crystal; space group; functional; cell volume per atom [Å³/atom]
La3Rh2; R-3; r²SCAN; 26.5